| Compound | Case | Method | Remark | Energy relative to rutile [meV per formula unit] |
|---|---|---|---|---|
| α-PbO<sub>2</sub>-type TiO<sub>2</sub> with 4 Sc and 4 Ta both substituting for Ti per 8 formula units | most stable configuration found, fully relaxed cell | r2SCAN+rVV10 | this method missed its lab check; these methods wrongly put other TiO2 phases below rutile; the α-PbO2-type cell's phonons weren't tested | -59.9 |
| anatase TiO2 with 4 Hf for Ti in 8 formula units | one quasi-random cell, stress-free | HSE06 on r2SCAN+rVV10 geometries | the same calculation in r2SCAN+rVV10 missed its lab check; these methods wrongly put other TiO2 phases below rutile | -86.3 |
| Dy-doped anatase TiO<sub>2</sub> with 2 Dy substituting for Ti and 1 oxygen vacancy per 8 formula units | most stable configuration found, fully relaxed cell | r2SCAN+rVV10 | this method missed its lab check; the anatase cell is probably only metastable; the anatase cell is partly reconstructed; these methods wrongly put other TiO2 phases below rutile | -74.3 |
| Ta/N co-substituted anatase TiO<sub>2</sub> with 1 Ta on the Ti sublattice and 1 N on the O sublattice per 16 f.u. | most stable configuration found, fully relaxed cell | HSE06 on r2SCAN+rVV10 geometries | the same calculation in r2SCAN+rVV10 missed its lab check; these methods wrongly put other TiO2 phases below rutile | -98.5 |
| TiO<sub>2</sub> (anatase, 8 f.u.) with Ti partially replaced by 2 La and 1 Mo | most stable configuration found, fully relaxed cell | HSE06 on r2SCAN+rVV10 geometries | the same calculation in r2SCAN+rVV10 missed its lab check; the rutile cell is partly reconstructed; the anatase cell is probably only metastable; the anatase cell is partly reconstructed; these methods wrongly put other TiO2 phases below rutile | -155.1 |
| α-PbO<sub>2</sub>-type TiO<sub>2</sub> with 2 Ga substituted for Ti and 1 O vacancy per 12 formula units | most stable configuration found, fully relaxed cell | LDA | the same calculation in r2SCAN+rVV10 missed its lab check; these methods wrongly put other TiO2 phases below rutile; the α-PbO2-type cell's phonons weren't tested | -6.3 |
| α-PbO2-type TiO2 with 2 Ga for Ti and 1 Mo for Ti in 8 formula units | lowest arrangement found, stress-free | LDA | the same calculation in r2SCAN+rVV10 missed its lab check; these methods wrongly put other TiO2 phases below rutile; the α-PbO2-type cell's phonons weren't tested | -41.2 |
| anatase (TiO<sub>2</sub>)_8 containing 3 substitutional Ge at Ti positions | 1 SQS cell, stress = 0 | HSE06 on r2SCAN+rVV10 geometries | the same calculation in r2SCAN+rVV10 missed its lab check; these methods wrongly put other TiO2 phases below rutile | -3.1 |